Computed values

Calculations on the gas-phase ligand exchange Mo((CH3)3CN)2(N(CH3)2)2 + AlH3 → MoH((CH3)3CN)2(N(CH3)2) + AlH2(N(CH3)2) with transition-state theory with Eckart tunneling on r²SCAN-D4//ωB97X-D3(BJ) (ωB97X-V for some structures) (remark: not checked against measurements; in ωB97M-V at 300 °C it's limited by collisions, so only an upper bound; overstated, as the saddle lies below the reactants; the pair may be trapped as a complex) yield a log10 of the rate constant in cm³ molecule⁻¹ s⁻¹ (100 °C, high-pressure limit) of -9.4, a log10 of the rate constant in cm³ molecule⁻¹ s⁻¹ (200 °C, high-pressure limit) of -9.3, a log10 of the rate constant in cm³ molecule⁻¹ s⁻¹ (300 °C, high-pressure limit) of -9.3 and a log10 of the rate constant in cm³ molecule⁻¹ s⁻¹ (400 °C, high-pressure limit) of -9.3.